the reaction [TaO(OH)3(H2O)2] + C2H5NO2 ⇌ [TaO(C2H4NO2)(OH)2(H2O)] + 2 H2O in aqueous solution (ligand, in any protonation state: glycinate) was studied in ωB97M-V/SMD//B3LYP-D4 with 12 explicit outer waters (remark: not checked against measurements, and ωB97M-V/SMD's mean absolute error on binding constants is 1.8 log units), where its logarithmic equilibrium constant log K at 25 °C equals 3.0 and its ΔrG⦵(25 °C) equals -17.3 kJ mol⁻¹.